Simulation summary

| Compound | Symmetry | System | Functional | Remark | Result | experiment |
|---|---|---|---|---|---|---|
| CrMgPBr | Pmm2 | - | PBEsol | - | formation energy -0.28 eV per atom | - |
| Hf<sub>2</sub>LaNaO<sub>6</sub> | Amm2 | starting from the Amm2 structure | PBE | - | mean atomic volume 13.9 Å3/atom | - |
| MnPtAlSn | F-43m | - | PET-OMat-S (machine-learned potential) | - | wavenumber of the lowest-lying optical phonon at the Brillouin zone centre (negative if imaginary) 79.08 cm⁻¹ | - |
| YFeAsS | P4/nmm | ferromagnetic | PW91 | doubtful: it includes the strain energy of another functional's geometry | formation energy -0.94 eV per atom | - |
| Ga<sub>2</sub>SeS | P-6m2 | +2% [1-100] uniaxial strain | revPBE+D3(BJ) | - | orientationally averaged effective hole mass (harmonic average) 0.289 m_e | - |
| vanadium ditelluride | P-3m1 | - | PBE | - | total magnetic moment per atom 0.30 μ_B/atom | - |
| Mn3CuZn4 | Im-3m | -1% biaxial strain in the (111) plane | SevenNet-0 (machine-learned potential) | - | mean atomic volume 13.5 Å3/atom | - |
| Co<sub>2</sub>ZnGe | Fm-3m | - | PBEsol | - | formation energy -0.20 eV per atom | - |
| InScN<sub>2</sub> | P-3m1 | +2.4% axial strain along [0001] at fixed cross-section | PET-MAD-S 1.6 (machine-learned potential) | - | E(ε) − E(0) 8.287 meV/atom; uniaxial stress (tension positive) 9.061 GPa | - |
| Au<sub>4</sub>NI | I-4m2 | - | PET-MAD-S 1.6 (machine-learned potential) | - | wavenumber of the lowest-lying optical phonon at the Brillouin zone centre (negative if imaginary) 45.27 cm⁻¹ | - |
| Ga<sub>3</sub>InO<sub>6</sub> | Cm | - | PBEsol | - | b 3.175 Å; volumetric mass density 5.986 g/cc; avg. NN distance r<sub>NN</sub> 1.881 Å; conventional unit-cell parameter β 108.5 deg; minimum distance from Ga to its nearest neighbors 1.786 Å | - |
| Ti<sub>4</sub>SeS<sub>7</sub> | - | nanosheet, uniaxially strained by -0.75% along a shortest lattice vector | MACE-MPA-0 (machine-learned potential) | - | E(ε) − E(0) 0.495 meV/atom; uniaxial stress as force per unit width (positive for tension) -0.618 N/m | - |
| Ge<sub>5</sub>SiN<sub>8</sub> | R-3m | -3.6% axial strain along [1-100] at fixed cross-section | r2SCAN | - | avg. NN distance r<sub>NN</sub> 1.879 Å; minimum distance from Ge to its nearest neighbors 1.845 Å; longest Ge bond length in the first coordination shell 1.979 Å | - |
| AlGaAs<sub>2</sub> | P3m1 | +1.2% isotropic strain within the (0001) plane | PBEsol | - | m<sub>e</sub>* 0.07 m_e | - |
| WNbS<sub>2</sub>Se<sub>2</sub> | P3m1 | - | LDA | - | mean atomic volume 19.1 Å3/atom | - |
| AlInB<sub>2</sub>N<sub>4</sub> | P3m1 | - | PBEsol | - | arithmetic mean of the Voigt and Reuss shear moduli 75.03 GPa; Young's modulus (Voigt–Reuss–Hill average) 201.7 GPa; single-crystal elastic constant C11 282.7 GPa; single-crystal elastic constant C12 187.5 GPa; single-crystal elastic constant C13 110.2 GPa | - |
| SnVH3 | Cmcm | - | optB88-vdW | doubtful: it includes the strain energy of another functional's geometry | formation energy 0.25 eV per atom | - |
| Y2S2Se | P-3m1 | - | PBE+D3(BJ) | - | wavenumber of the lowest-lying optical phonon at the Brillouin zone centre (negative if imaginary) -38.48 cm⁻¹ | - |
| SnSrO<sub>2</sub> | Cmc2<sub>1</sub> | - | rVV10 | without LO-TO splitting | maximum zone-center phonon frequency (no LO-TO splitting) 520 cm⁻¹ | - |
| Ga<sub>4</sub>TeSe<sub>2</sub>S | P3m1 | - | PBE+D3(BJ) | - | bulk modulus B<sub>0</sub> 31 GPa | - |
| Rb2PbCdCl6 | P4/mmm | - | AM05 | - | formation energy -1.51 eV per atom | - |
| ErNi4Au | F-43m | - | PBEsol | - | calculated band gap 0.00 eV | - |
| HZO | I-4m2 | - | PBE | - | static ε<sub>r</sub> 15.0 | Hf0.5Zr0.5O2 (alloy, Pca21): static permittivity = 36 (10 nm film, 1 kHz, zero bias, oxygen-rich (10 s ozone dose), ferroelectric, small-signal capacitance) |
| Cr<sub>3</sub>VB<sub>3</sub>C | Amm2 | -1.6% isotropic strain within the (001) plane | PW91 | - | density of electronic states g(E) within roughly 0.2 eV on either side of the Fermi level 0.641 states/eV per atom | - |
| PtFeLu | Imma | - | PET-OMat-S (machine-learned potential) | - | wavenumber of the lowest-lying optical phonon at the Brillouin zone centre (negative if imaginary) 83.82 cm⁻¹ | - |
| Zr2AgCuSi4 | P-4m2 | -1% uniaxial strain along [110] | LDA | - | mean atomic volume 15.5 Å3/atom | - |
| Hg<sub>2</sub>SeTe | Pmmm | - | r2SCAN | doubtful | formation energy -0.05 eV per atom | - |
| Sn<sub>2</sub>SbAuTe<sub>5</sub> | P3m1 | in the unit cell of Ge<sub>2</sub>SbAuTe<sub>5</sub> | optB88-vdW | - | density of electronic states g(E) within roughly 0.2 eV on either side of the Fermi level 0.444 states/eV per atom | - |
| GaIn<sub>4</sub>Sb<sub>3</sub>N<sub>2</sub> | Imm2 | - | SCAN | doubtful: it includes the strain energy of another functional's geometry | formation energy 0.03 eV per atom | - |
| NbZr2SiO8 | I-4 | - | LDA | doubtful: it includes the strain energy of another functional's geometry | formation energy -3.49 eV per atom | - |
| Ge<sub>2</sub>SbGaTe<sub>5</sub> | P3m1 | +1.5% isotropic strain within the (0001) plane | r2SCAN+rVV10 | doubtful | density of electronic states g(E) within roughly 0.2 eV on either side of the Fermi level 0.195 states/eV per atom | - |
| Ga<sub>3</sub>NSb<sub>2</sub> | Immm | - | rev-vdW-DF2 | - | mean atomic volume 20.1 Å3/atom | - |